Simulation summary

(001) RhRu2 surface (space group C2/m, No. 12), 18.4 Å film | optB88-vdW | N(E) within ~0.2 eV of E_F: 1.107 states/eV per atom
MoTaN2 (space group P-3m1, No. 164) | PBE+rVV10L | N(E) within ~0.2 eV of E_F: 0.401 states/eV per atom | average band velocity magnitude at E_F: 6.029 10⁵ m/s
(100) Al3AuLa surface (space group I4mm, No. 107), 6.5 Å film | vdW-DF-cx | N(E) within ~0.2 eV of E_F: 0.595 states/eV per atom
Ti (titanium), (10-10) film, about 13 Å thick | PBEsol | N(E) within ~0.2 eV of E_F: 1.584 states/eV per atom